First-principles data

Q: What does r²SCAN+U+rVV10 give for Cs2SrTiCl6 in Fm-3m?
A: The energy of formation is -2.37 eV/atom.

Q: What does r²SCAN give for CaAu2Al3 in C2/m?
A: The energy of formation is -0.55 eV/atom.

Task: estimate the r²SCAN+rVV10 result for Ce2USe5 in Pnma.
Answer: energy of formation -2.00 eV/atom

Task: estimate the r²SCAN result for V6CrCo in Cmmm.
Answer: energy of formation -0.04 eV/atom

Q: What does r²SCAN give for Na3MnNp2N6 in C2/m?
A: The energy of formation is -0.88 eV/atom.

Q: What does r²SCAN+rVV10 give for CsYIn2I6 in R3?
A: The energy of formation is -1.16 eV/atom.

Task: estimate the r²SCAN result for Sm3Mn4Sn4 in Immm.
Answer: energy of formation -0.54 eV/atom

Q: What does r²SCAN give for RbHoP4O12 in P21/c?
A: The energy of formation is -2.68 eV/atom.